Q: What does DFT-PBEsol give for zirconium monoboride (ZrB) (Pnma) (using the TiB cell parameters)?
A: The calculated band gap is 0.00 eV.
Experiment gives unstrained ZrB (cubic, Fm-3m) a band gap of 0 eV (a metal, no gap).

Q: What does DFT-r2SCAN give for GeTeF6 (R-3) (at 10 gigapascals)?
A: The calculated band gap is 2.40 eV.